crystal & space group & case & method & electron affinity [eV] \\
\hline
WMoSSe3 & P21/m & sheet, 2 layers & rev-vdW-DF2 & 3.97 \\
trigonal InAlAs2 & P3m1 & (11-20) surface plane, 4.1-Å-thick slab & HSE06 hybrid DFT & 3.39 \\
SrTeF6 & C2/m & (100) surface, 8.9 Å film & DFT-LDA & 3.05 \\
PbBiO2Cl & Cmcm & (110) surface, 5.1 Å film & r2SCAN meta-GGA & 2.28 \\
rhombohedral CdCN2 & R-3m & (11-20) surface plane, 15.9-Å-thick slab & GAM & 2.70 \\
InSnI3 & C2/m & (110) surface, 8.6 Å film & HSE06 hybrid DFT & 3.27 \\
tetragonal Pb2CdSSe2 & I4mm & (110) surface plane, 11.9-Å-thick slab & mBEEF & 3.89 \\
tetragonal FrLiPo & P4/nmm & (100) surface plane, 15.4-Å-thick slab & optB86b-vdW & 2.66 \\
orthorhombic LiCaAs & Pnma & (001) surface plane, 15.7-Å-thick slab & DFT-LDA & 2.09 \\
PbZrF6 & - & (110)-oriented slab, ~9 Å thick & r2SCAN meta-GGA & 2.99 \\
Sn2PtS6 & C2/m & sheet, 2 layers & rev-vdW-DF2 & 5.05 \\
triclinic KBr3 & P-1 & (001) surface plane, 7.0-Å-thick slab & r2SCAN meta-GGA & 3.89 \\
cubic Cs2NaScH6 & Fm-3m & (110) surface plane, 12.5-Å-thick slab & DFT (PBEsol) & 2.53 \\
triclinic CsVSSe2 & P-1 & (100) surface plane, 10.9-Å-thick slab & r2SCAN meta-GGA & 3.71 \\
K3VO4 & I-42m & (100) surface, 8.3 Å film & r²SCAN+rVV10 & 2.03 \\
Rb2O & - & (10-10)-oriented slab, ~14 Å thick & DFT-LDA & 1.93 \\